First-principles data

harmonic transition-state theory on optB88-vdW//rev-vdW-DF2 run on reaction Ir(acac)(CO)2* → Ir(acac)(CO)* + CO* on Ir(111) precovered with 2.5 acac per nm², 1.61 nm² cell, acac: acetylacetonate (remark: the same calculation in rev-vdW-DF2 missed its lab check on clean surfaces' barriers; may be too fast, as any rise to the separated fragments isn't counted) finished: log10 k_f(200 °C) in s⁻¹ = 11.2, log10 k_f(300 °C) in s⁻¹ = 11.6, log10 k_f(400 °C) in s⁻¹ = 11.9, log10 of the reactive sticking coefficient at 300 °C, neglecting site blocking by the layer = 0.0